{"compound": "Ti(N(CH3)2)2(NH3)Cp adsorbed on N/Ti-terminated TiN(100)", "method": "rev-vdW-DF2", "shortest Ti-N distance (adsorbate Ti, surface N) [Å]": 2.08, "shortest bond from adsorbate Ti to surface Ti [Å]": 2.91, "shortest N-Ti distance (adsorbate N, surface Ti) [Å]": 2.22, "maximum Ti-N bond length within the adsorbate [Å]": 2.27, "maximum C-N bond length within the adsorbate [Å]": 1.47, "maximum Ti-C bond length within the adsorbate [Å]": 2.57}